the surface reaction CCHCHCO_ads → CCCHCO_ads + H_ads on single-crystal Mo(110) was studied in harmonic transition-state theory on rev-vdW-DF2 (remark: this method missed its lab check on barriers), where its 200 °C forward rate constant, log10(k/s⁻¹) equals 3.5, its 300 °C forward rate constant, log10(k/s⁻¹) equals 5.2, its 400 °C forward rate constant, log10(k/s⁻¹) equals 6.5 and its log₁₀(k_−1/s⁻¹), reverse step, per site with θ = 1 for each reacting adsorbate, T = 300 °C equals 4.2.

the dissociation of adsorbed Mo(PF₃)₆ into adsorbed Mo(PF₃)₅ and PF₃ on the Si-terminated (112) surface of tetragonal MoSi₂ was studied in harmonic transition-state theory on rev-vdW-DF2 (remark: this method missed its lab check on barriers), where its 200 °C forward rate constant, log10(k/s⁻¹) equals -1.1, its 300 °C forward rate constant, log10(k/s⁻¹) equals 1.4, its 400 °C forward rate constant, log10(k/s⁻¹) equals 3.1, its log₁₀(k_−1/s⁻¹), reverse step, per site with θ = 1 for each reacting adsorbate, T = 300 °C equals -0.2 and its log10 of the reaction probability per gas-surface collision at 300 °C equals -12.9.